Simulation summary

Crystal	Space group	Method	Result
C14H13N3O4S2	P-1	r2SCAN+rVV10	DOS effective mass md* of the conduction band 3.6 m_0; CB effective density of states at 300 K 1.7e+20 cm⁻³; energy separation to the next conduction band 0.01 eV; mh* 3.6 m_0; effective hole mass for density of states calculations 5.2 m_0; effective DOS Nv (T = 300 K) 2.9e+20 cm⁻³
CrPO4 (chromic phosphate)	Pnma	r2SCAN+U	DOS effective mass md* of the conduction band 6.8 m_0; CB effective density of states at 300 K 4.5e+20 cm⁻³; gap to the next-higher conduction band in the same spin channel 0.00 eV; spin splitting between the conduction band edges 1.23 eV; mh* 3.4 m_0; effective hole mass for density of states calculations 4.7 m_0
SrCrF5	P21/c	r2SCAN+U	DOS effective mass md* of the conduction band 7.6 m_0; CB effective density of states at 300 K 5.2e+20 cm⁻³; gap to the next-higher conduction band in the same spin channel 0.00 eV; effective hole mass for density of states calculations 28 m_0; effective DOS Nv (T = 300 K) 3.7e+21 cm⁻³; separation of the two highest valence bands in the VBM spin channel 0.00 eV
SrVSi2O6	C2/c	r2SCAN+U	DOS effective mass md* of the conduction band 0.44 m_0; CB effective density of states at 300 K 7.4e+18 cm⁻³; gap to the next-higher conduction band in the same spin channel 1.07 eV; mh* 41 m_0; effective hole mass for density of states calculations 22 m_0; effective DOS Nv (T = 300 K) 2.5e+21 cm⁻³